Crystal	Theory	Remark	Result
one N atom on ML h-BN (freestanding, no defects)	HSE06-D3(BJ) on r2SCAN+rVV10 geometries	r2SCAN+rVV10 missed the one such barrier measured; bonds of the sheet break open; changing places with one of the sheet's atoms may be far easier; changing places with one of the sheet's atoms is probably far easier; partly strain, at r2SCAN+rVV10's lattice constant	energy relative to the free atom (at the transition state for passing through) 2.42 eV; energy relative to ½ N2 (at the transition state for passing through) 7.29 eV
Mo single atom on pristine 1H-phase MoS2 monolayer, free-standing	HSE06+rVV10 on r2SCAN+rVV10 geometries	the same calculation in r2SCAN+rVV10 missed its lab check; the saddle is unconfirmed	energy relative to the free atom (at the transition state for passing through) 0.48 eV
Al single atom on defective free-standing 1H-MoS2 monolayer with a four-atom vacancy (1 Mo + 3 neighbouring S) cut from the upper side	rev-vdW-DF2 on r2SCAN+rVV10 geometries	the same calculation in r2SCAN+rVV10 missed its lab check; the top is a crossing of two electronic states	energy relative to the free atom (at the transition state for passing through) -3.83 eV; energy relative to an adatom on the pristine sheet (at the transition state for passing through) -2.34 eV
single Sr atom on freestanding graphene with a V3 defect	r2SCAN+rVV10	this method missed its lab check; the saddle is unconfirmed	energy relative to the free atom (at the transition state for passing through) -1.87 eV; energy relative to bulk Sr (at the transition state for passing through) 0.11 eV; energy relative to an adatom on the pristine sheet (at the transition state for passing through) -0.62 eV
1T-ZrS2 monolayer, free-standing, with adjacent upper-face and lower-face S vacancies at minimum separation and one Na atom	HSE06+rVV10 on r2SCAN+rVV10 geometries	the same calculation in r2SCAN+rVV10 missed its lab check; the empty opening is metastable	energy relative to the free atom (at the transition state for passing through) -0.35 eV; energy relative to an adatom on the pristine sheet (at the transition state for passing through) 2.10 eV
Re single atom on pristine InSe monolayer, free-standing	HSE06+rVV10 on r2SCAN+rVV10 geometries	the same calculation in r2SCAN+rVV10 missed its lab check; may not be converged; a second code binds it more weakly	energy relative to the free atom (at the transition state for passing through) -0.37 eV
single Mo atom on Se-deficient freestanding monolayer 1T-PtSe2, one Se atom removed from the top surface	HSE06+rVV10 on r2SCAN+rVV10 geometries	the same calculation in r2SCAN+rVV10 missed its lab check	energy relative to the free atom (at the transition state for passing through) -1.44 eV; energy relative to an adatom on the pristine sheet (at the transition state for passing through) 0.13 eV
Hf single atom on pristine 1H-phase MoTe2 monolayer, free-standing	HSE06+rVV10 on r2SCAN+rVV10 geometries	the same calculation in r2SCAN+rVV10 missed its lab check; the top is a crossing of two electronic states	energy relative to the free atom (at the transition state for passing through) -1.84 eV